With PBEsol ΔSCF on r2SCAN+rVV10 geometries, we obtain for a surface Hf atom (bonded to 6 O and H; 1.6 Å below the adsorbate-free surface's top heavy atom; one of 2 alike) beside intact adsorbed BH3 on hydroxylated monoclinic HfO₂ (1̄11) facet with 2.3 terminal OH and 2.3 μ-OH groups per nm² (surface coverage 0.76 nm⁻²) (remark: its lab check passed, but had no case like this; less sure for a transition metal in a compound) a hafnium 4f7/2 core-electron binding energy shift (ΔCEBE) from the same level in the substrate of 0.23 eV.